DFT results

* La2SeS2 [Pnma], gap: G0W0, wavelength: 589, thickness: 500: r2SCAN with independent particles and G0W0's gap, at long wavelengths long-wave refractive index by independent particles 2.61, long-wave birefringence by independent particles 0.066